Task: estimate the ωB97M-V/SMD//B3LYP-D4 result for the intermediate in the aqueous cleavage of the Si-O bond of Si(OSiH3)2(CH3)-OSiH3 (a cluster model of a low-k organosilicate) by HF (3 further explicit waters, etchant at 1 mol/L, associative path; at this point: adduct).
Answer: WBI(Si–O_leaving) 0.47, IAO-derived charge of the silicon center 1.80 e, IAO-derived partial atomic charge on the O being displaced -0.97 e and Wiberg bond index of the newly formed Si–F bond 0.45

Task: estimate the ωB97M-V/SMD//B3LYP-D4 result for the first intermediate in the aqueous cleavage of the Si-O bond of Si(OSiH3)F2-OSiH3 (a cluster model of SiO2) by HF2⁻ with NH4⁺ (3 further explicit waters, etchant at 1 mol/L, its parts already together, associative path; at this point: adduct).
Answer: WBI(Si–O_leaving) 0.66, IAO-derived charge of the silicon center 1.99 e and IAO-derived partial atomic charge on the O being displaced -1.00 e